Computed values

Compound, Theory, Remark, Segregation energy relative to the most stable site in bulk Cu (negative = favourable) [eV]
Fe grain-boundary diffusion in fcc Cu along the Σ5 (310)[001] symmetric tilt boundary, DFT (r2SCAN), this method missed its lab check, -0.27